Calculations on Ba3BeO3(O2) in Pma2 with GGA-PBEsol yield a formation energy of -2.39 eV per atom.
Calculations on olivine-type Ca2SnS4 with r2SCAN+rVV10 yield a net magnetic moment of 0.00 μB per atom.
Calculations on Ca4Ir6O19 in I23 with r²SCAN yield a formation energy of -1.52 eV per atom.
With r2SCAN+rVV10, harmonic, we obtain for Rb2Co3Ga13 in Pmma a lowest optical phonon at Γ (negative if imaginary) by r2SCAN of 8 cm⁻¹, a highest phonon at Γ without the LO shift by r2SCAN of 356 cm⁻¹, a lowest phonon among the waves that double the cell (negative if imaginary) by r2SCAN of 7 cm⁻¹, a most imaginary phonon (negative, or 0 if there is none) by r2SCAN of 0 cm⁻¹, a top of the phonon spectrum by r2SCAN of 358 cm⁻¹ and a mean phonon frequency by r2SCAN of 149 cm⁻¹.